Simulation summary

| Crystal | Symmetry | Functional | Result |
|---|---|---|---|
| SrCu6Al | Immm | r2SCAN meta-GGA | plasma frequency 5.80 eV; rms Fermi velocity 7.51 ×10⁵ m/s; resistivity times mean free path 11.5 ×10⁻¹⁶ Ω m²; lowest plasma frequency 4.30 eV; highest plasma frequency 7.04 eV; resistivity times mean free path along best axis 8.18 ×10⁻¹⁶ Ω m² |
| niobium manganese phosphide NbMn₄P₂ | P4₂/mnm, no. 136 | r2SCAN meta-GGA | colour CIELAB (L*) 78; colour CIELAB (a*) 1; colour CIELAB (b*) 0.00; colour CIELAB (C*) 1 |
| cesium bismuth plutonium telluride Cs₃Bi₂PuTe₆ | C2/m, no. 12 | r²SCAN+rVV10 | other spins edge below the valence band top 0.52 eV; other spins edge above the conduction band bottom 0.61 eV |
| potassium chromium hydride KCrH₄ | P1̄, no. 2 | r2SCAN meta-GGA | electron density of states mass 8.5 m_e; effective density of conduction states at 300 K 6.3e+20 per cm³; distance to the next conduction band of its spin 0.02 eV; hole mass 12 m_e; hole density of states mass 16 m_e; effective density of valence states at 300 K 1.6e+21 per cm³ |
| lanthanum niobium oxide La₅Nb₂O₁₂ | C2/m, no. 12 | r2SCAN meta-GGA | distance to the next valence band of its spin 2.30 eV |
| lead gold uranium sulfide Pb₂AuUS₅ | Cmc2₁, no. 36 | r²SCAN+rVV10 | energy above hull 53 meV/atom; cohesive energy 4.36 eV/atom; density 7.71 g/cm³; formation energy with spin-orbit coupling -0.824 eV/atom |
| Sr₆AsP₂N | P2₁/c, no. 14 | r²SCAN+rVV10 | gap slope with pressure 32.4 meV/GPa; computed gap slope with log volume -1.39 eV; computed least direct gap slope with log volume -1.78 eV; hydrostatic bulk modulus 42.9 GPa |
| Rb2LiMoF6 | Fm-3m | HSE06 hybrid DFT | computed band gap 4.5 eV |